Calculated properties

CoPt3 (space group Pm-3m), +1% uniaxial strain along [001]
functional: DFT-PBEsol
density ρ: 19.01 g/cm³
mean nearest-neighbour distance: 2.698 Å
d_min(Co–first shell): 2.698 Å
maximum distance from Co to its first-shell neighbors: 2.716 Å
average lateral strain: -0.343 %

CoAu2NiIn (space group P3m1)
functional: DFT-r2SCAN
DOS within ~0.2 eV of E_F: 0.593 states/eV per atom
spin polarization near the Fermi level: -30.29 %
largest local magnetic moment (spin contribution): 1.906 μ_B

C16H12N8O2 (space group P-1)
functional: SCAN0
theoretical energy gap: 3.9 eV

Cu4Al2InBS8 (space group C2)
functional: DFT-HSE06
theoretical energy gap: 2.7 eV

CaHfN2 (space group I41/amd)
functional: DFT-PBEsol
mean atomic volume: 13 A^3/atom

ordered Cd0.75Hg0.25Se0.5Te0.5 (space group Amm2)
functional: Stillinger-Weber (force field)
mean atomic volume: 31 A^3/atom

K2CdSnBr6 (space group R3)
functional: DFT-PBEsol
hole effective mass m_h* harmonically averaged over directions: 0.741 mₑ
G_Hill: 6.70 GPa
VRH Young's modulus: 18.40 GPa
C11: 37.27 GPa
C12: 23.98 GPa

Na2LiCa6N3Te3 (space group C2/m), same cell size and shape as Na2LiCa6N3Se3
functional: DFT-r2SCAN
mean nearest-neighbour distance: 2.442 Å
average distance from the Te site to its first coordination shell: 3.270 Å

Mn4SnSe8 (space group R-3m), non-spin-polarized
functional: rMS-RPBEl
theoretical energy gap: 0.0 eV

W2Ag4CuNi (space group P4/nmm)
functional: MACE-MPA-0 (machine-learned potential)
lowest ω_opt(Γ) (< 0 if imaginary): -38.64 cm^-1

Co2Ni3Pt3Al4 (space group Pm), pressurized to 5 GPa
functional: v2-sregTM
DOS within ~0.4 eV of E_F: 0.661 states/eV per atom
spin polarization near the Fermi level: -27.07 %
largest local magnetic moment (spin contribution): 1.524 μ_B

AgAu2PdIn2 (space group P3m1)
functional: MACE-MPA-0 (machine-learned potential)
remark: without LO-TO splitting
highest-frequency Γ mode without LO–TO splitting: 140 cm^-1